Computed values

According to optB86b-vdW, a bilayer of α-In2Se3 (fourfold side down) on α-In2Se3 (fourfold side up) midway between AcBbA BcCaB and AcBbA CaAbC stacking (anion sites in capitals, lowest plane first, at a biaxial strain of +1%) (remark: not checked against measurements; a layer's own planes slip at some shifts, so it may keep its form only by symmetry; sensitive to the choice of valence shells) has an energy relative to AcBbA BcCaB stacking of 22.41 meV per unit cell and an interlayer spacing between the facing atomic planes of 3.152 Å.
At the LAK + Boltzmann transport with a constant mean free path level, PdSbTe (P213) (r2SCAN structure) (remark: not checked against measurements) shows a transverse orbital magnetoresistance Δρ/ρ (averaged over three axes, with field times mean free path at 100 T nm) of 1.3 %, a transverse orbital magnetoresistance Δρ/ρ (averaged over three axes, with field times mean free path at 1000 T nm) of 47 %, a longitudinal orbital magnetoresistance Δρ/ρ (averaged over three axes, with field times mean free path at 100 T nm) of 0.81 % and a longitudinal orbital magnetoresistance Δρ/ρ (averaged over three axes, with field times mean free path at 1000 T nm) of 32 %.
At the PBEsol ΔSCF on r2SCAN+rVV10 geometries level, a C atom (in C5HF6O2; bonded to 3 F and C; one of 2 alike) of reacted hexafluoroacetylacetone (enol) (split into C5HF6O2 (on Ga) and H (on O)) on InGaZnO₄ (amorphous, 6.9 surface OH per nm²) (surface coverage 0.86 nm⁻²) (remark: not checked against measurements; one small patch, and a learned potential made the glass; the surface is metastable, as it has a lower form; other products may be lower; less sure, as electrons probably drifted into a level that the hole pulls down) shows a core-level C 1s binding-energy shift (relative to C bonded to 3 F and C in gaseous Hhfac, 1.32, 1.34, 1.35 and 1.54 Å from its heavy neighbours) of -1.29 eV.
According to HSE06 on r2SCAN geometries, an O atom (bonded to 1 In and 3 Zn; 3.52 Å from the defect) at interstitial H (charge +1; as a hydroxyl; nearest metals Zn at 2.3 Å, In at 2.5 Å, Zn at 2.6 Å, In at 2.7 Å and Zn at 3.2 Å) in amorphous In-Ga-Zn-O (In:Ga:Zn = 1:1:2) (remark: such values missed their lab check; a learned potential made the glass) has a quadrupole coupling C_Q of ¹⁷O of 1.29 MHz.
At the GGA-PBEsol level, an In atom occupying a Ni lattice site (In_{Ni}) in B2 NiAl (Pm-3m) (remark: not checked against measurements) shows a change in formation energy at a hydrostatic volume change of -1.5% of 222 meV, a change in formation energy at a hydrostatic volume change of +1.5% of -215 meV, a change in formation energy at -2% biaxial strain in the (001) plane of 200 meV, a change in formation energy at +2% biaxial strain in the (001) plane of -208 meV, a change in formation energy at -1% strain under uniaxial stress along [100] of 29 meV and a change in formation energy at +1% strain under uniaxial stress along [100] of -32 meV.
According to r2SCAN-D4/SMD//B3LYP-D4, the aqueous oxidation of the Si-Si bond of Si(SiH3)(OH)2-SiH3 (a cluster model of silicon) by H2O2 with F⁻ (3 additional explicit water molecules, 1 M preassociated etchant, stepwise oxidation) (remark: this method missed its lab check) has a Gibbs energy barrier at 25 °C (largest rise from the reactants or any minimum reached first) of 44.5 kJ/mol and a log10 of the Eyring rate per bond in s⁻¹ (25 °C, 1 mol/L of preassociated etchant) of 5.0.
At the r2SCAN+rVV10//rev-vdW-DF2 level, SiH₂Cl₂* dissociation to SiHCl₂* + H* at the (321) surface of molybdenum (remark: the same calculation in rev-vdW-DF2 missed its lab check; it probably has a faster way to split; the saddle is mainly another motion than the bond's breaking; further bonds break past the saddle) shows an activation barrier from the adsorbed reactant of 0.10 eV and an energy of the transition state relative to the gas-phase reactant of -0.86 eV.
According to r2SCAN ΔSCF on r2SCAN+rVV10 geometries, a Mo atom (in F5Mo; bonded to 5 F, and to 2 O of the surface) of the adsorbed product of the step O-H* + MoF6 → O-MoF5* + HF on OH-terminated m-HfO₂(-111) (terminal OH: 2.3 nm⁻², bridging OH: 2.3 nm⁻²) (surface coverage 0.76 nm⁻²) (remark: its lab check passed, but had no case like this; its calibration, in a metal, may not carry over; the product may have lower forms; less sure, as electrons probably drifted into a level that the hole pulls down; functionals disagree widely; less sure for a transition metal in a compound) has a core-level Mo 3d5/2 binding energy (from the vacuum level of the adsorbate-free surface, calibrated to one measured line) of 239.06 eV.
According to PBEsol on rescaled r2SCAN geometries, the Al-H pair (Al on Ir's site and interstitial H) in Ir (Fm-3m) (108-site supercell, 1.83 Å apart, sharing 3 host neighbours, H beside 3 Ir) (remark: not checked against measurements) has a binding energy (positive if they attract) of -0.166 eV.
According to r²SCAN, the 180° DW parallel to (10-10) in R3c LiNbO₃ (the X wall) (remark: not checked against measurements) has a wall energy of 197.7 mJ/m², a barrier for the whole wall to move one step of 21.8 mJ/m² and a change in polarization across the wall of 166.5 μC/cm².
At the r²SCAN level, an O atom (bonded to 3 In; 2.85 Å from the defect) at an O vacancy holding one H (charge -1; as H on metal; the missing O was bonded to 3 In; nearest metals In at 2.1 Å, In at 2.1 Å, In at 3.1 Å, In at 3.6 Å and Ga at 3.7 Å) in amorphous In-Ga-Zn-O (In:Ga:Zn = 10:1:1) (remark: such values missed their lab check; a learned potential made the glass; it may ionize in a larger cell; metals trap two of the electrons, and in HSE06 such forms are almost never as stable as charge +1; includes a lasting rearrangement of the glass) shows a quadrupole coupling C_Q of ¹⁷O of 5.57 MHz and a field-gradient asymmetry η of 0.28.
At the r2SCAN+rVV10 level, a free-standing (100) slab of polar orthorhombic (Pca21) ZrO₂ with 8 cation layers (polarization along c, H₂O adsorbed on both sides, 2 per side per 26 Å² surface cell) (remark: not checked against measurements; sensitive to the arrangement of H; the k-mesh can miss a band edge) shows an ionisation energy (mean of both faces) of 6.37 eV, an electron affinity (mean of both faces) of 1.88 eV and a computed band gap (counting any surface states) of 4.49 eV.